GeSiN$_2$O (P2$_1$), -2% uniaxial strain along [010]
functional: PET-OMAD-S (machine-learned potential)
ΔE vs. the undeformed cell: 3.939 meV per atom
stress along the uniaxial loading direction (positive for tension): -4.948 GPa

VO$_2$(R), +2.4% biaxial strain in the (001) plane, other dimensions held
functional: MACE-MPA-0 (machine-learned potential)
ΔE vs. the undeformed cell: 13.03 meV per atom
average in-plane stress (σ$_{xx}$ + σ$_{yy}$)/2 (tensile > 0): 6.392 GPa